Computed values

r2SCAN on HSE06 geometries gives Sn on Si's site next to interstitial N in diamond cubic Si [Fd-3m] (charge 0, spin 1/2, about Cs symmetry, nucleus: Si with 3 Si at 2.34 to 2.37 Å and 1 Sn at 2.64 Å, 5.77 Å from the atom with the most spin) (remark: sensitive to the k-mesh; the isotropic part lacks core polarization) an isotropic ²⁹Si hyperfine coupling a of -101 MHz and an axial ²⁹Si hyperfine coupling b (A∥ = a + 2b) of -8.93 MHz.